Crystal; Space group; System; Method; Remark; Result
amorphous InGaZnO4 of low density (5.24 g/cm³); -; O atom (bonded to 1 In, 1 Ga and 1 Zn at 1.83 to 2.10 Å), defect-free, quenched sample 1; r²SCAN; "such values missed their lab check; a learned potential made the glass"; "¹⁷O NMR quadrupolar coupling parameter C_Q 5.52 MHz; asymmetry parameter η of the electric field gradient tensor 0.37"
Ti_Pd defect 1.9 Å below the Pd(100) surface; -; -; rev-vdW-DF2; -; "perpendicular height of titanium measured from the outermost atoms of the clean surface -1.85 Å; Ti displacement from the ideal lattice site 0.08 Å; closest titanium–palladium contact distance 2.66 Å; net charge on titanium (Bader partitioning) 1.49 e; Δr_max (host atoms) 0.04 Å"
a-SiO2 slab with 4.1 surface OH per nm²; -; "reaction [C2F3O2]* + Hf(NMe2)4 → NMe2* + [C2F3O2]Hf(NMe2)3 (Hf(NMe2)4 = tetrakis(dimethylamido)hafnium) at a full inhibitor layer of CF3COOH (bound by CF3COOH + OH* → C2O2F3* + H2O; 3.4 per nm²), less one molecule per cell,, 1.45 nm² cell, gas at 10 Pa"; transition-state theory on HSE06-D3(BJ)//r2SCAN+rVV10; "not checked against measurements; a higher saddle may lie on the way; an unconfirmed saddle; one patch of a glass that a learned potential made; the separated products may be too high; the slab has a lower form; with estimated vibrations"; "base-10 logarithm of the per-site net rate in s⁻¹ at 150 °C, assuming no competing reactions -3.4; base-10 logarithm of the per-site net rate in s⁻¹ at 250 °C, assuming no competing reactions -3.8; base-10 logarithm of the per-site net rate in s⁻¹ at 350 °C, assuming no competing reactions -4.0"
tetragonal moly disilicide; No. 139; unsupported 1.17-nm-thick nanosheet with (001) faces, made, 9 atomic layers, both faces Si-terminated and cut 1.29 Å above the next Mo layer, 300 K, current along [110]; PBEsol + non-self-consistent spin-orbit coupling on rescaled r2SCAN geometries; not checked against measurements; "Sharvin conductance per unit width 3.80 G₀/nm; area-normalized ballistic conductance 0.252 ×10¹⁵ S/m²; ballistic conductance per unit area relative to bulk 2.08; ratio of electrical conductivity to that of the bulk for a common constant relaxation time 1.80"